Computed values

HSE06 predicts that CsRbPbBrI3 [Imm2] has a calculated bandgap energy of 2.5 eV. HSE12 predicts that Ga1 N2 Si1 Ta4 [P-6m2] has a calculated bandgap energy of 0.0 eV. PBEsol gives Co4 Lu1 Y3 [Cm] a calculated bandgap energy of 0.0 eV. MS-PBEl predicts that Si1 Sr1 Zn3 [I4mm] has a calculated bandgap energy of 0.0 eV. HSE06 gives Hf1 In1 Pt2 [P4/mmm] a calculated bandgap energy of 0.0 eV. TM predicts that cubic antiperovskite Mg3NAs has a calculated bandgap energy of 1.6 eV. HSE06 gives In6PSb5 [C222] a calculated bandgap energy of 0.3 eV. PBEsol predicts that Ca1 Ga1 N1 [P4/mmm] has a calculated bandgap energy of 0.0 eV. HSE06 predicts that F6 Mn1 Pt1 [R-3] (uniaxial strain ε = +2% along [11-20]) has a calculated bandgap energy of 3.7 eV. HSE06 predicts that Br1 Ge1 I2 In1 [Cm] has a calculated bandgap energy of 2.2 eV. TASK predicts that ordered Ga0.5Al0.5BP2 [Cm] has a calculated bandgap energy of 1.3 eV. HSE06 gives Al4 Cu1 Ga2 Y1 [P4/mmm] a calculated bandgap energy of 0.0 eV. HSE06 predicts that Ag1 Ga1 Zn2 [R3m] (strained +1.12% in shear between [1-100] and [11-20]) has a calculated bandgap energy of 0.0 eV. Experiment gives SiO2 (P3221) a band gap of 9.0 eV (quartz, approximate). GW (G₀W₀@HSE06) gives α-quartz SiO2 [P3221] a calculated bandgap energy of 9.5 eV. WC predicts that barium aluminum tantalate [Fm-3m] (pressure: 4 GPa) has a calculated bandgap energy of 3.7 eV. Experiment gives unstrained Al (Fm-3m) a band gap of 0 eV (a metal, no gap). HSE06 predicts that aluminum (uniaxial strain ε = -2.4% along [111]) has a calculated bandgap energy of 0.0 eV. PBEsol predicts that Sr2MgAlIn2 [Cm] (+1.5% uniaxial strain along [010]) has a calculated bandgap energy of 0.0 eV. r2SCAN predicts that BaSrCdSb2 [Cm] has a calculated bandgap energy of 0.9 eV. r2SCAN predicts that Cd3 Sn1 Te4 [R-3m] has a calculated bandgap energy of 0.0 eV. In experiments on WO3 (P21/c), the band gap is 2.7 eV (n-type). HISS+SOC predicts that tungsten trioxide [Pbcm] (uniaxial strain ε = +1.5% along [100]) has a calculated bandgap energy of 3.1 eV. r2SCAN+SOC predicts that YHfRuAg [P4mm] has a calculated bandgap energy of 0.0 eV. LDA predicts that N3 Ta2 Ti1 [P-62c] has a calculated bandgap energy of 0.0 eV. HSE12s gives Hf3 N4 Nb1 [I4/mmm] a calculated bandgap energy of 0.0 eV. When Ga0.25Al0.75As (alloy, F-43m) is measured, the band gap is 2.0 eV (300 K, indirect, Schottky barrier photoresponse). PBEsol predicts that ordered Ga0.25Al0.75As [I-42m] has a calculated bandgap energy of 1.4 eV. HSE06 gives Ca1 Cl6 Na2 Sn1 [R3] a calculated bandgap energy of 4.7 eV. PBEsol predicts that BaSr [P63/mmc] has a calculated bandgap energy of 0.0 eV. HSE06 predicts that Ba2 In1 Sb2 Tl1 [Cm] has a calculated bandgap energy of 0.7 eV. HSE06 gives MgHg2ZnTe4 [P-4m2] a calculated bandgap energy of 1.1 eV. HSE06 gives Na3HF2 [Immm] (+0.8% uniaxial strain along [001]) a calculated bandgap energy of 5.8 eV. HSE06 predicts that SrBiSe3 [C2/m] has a calculated bandgap energy of 1.6 eV. LDA gives Sc2Sn [P63/mmc] a calculated bandgap energy of 0.0 eV. rSCAN predicts that Cs2AsF5 [I4mm] has a calculated bandgap energy of 5.2 eV.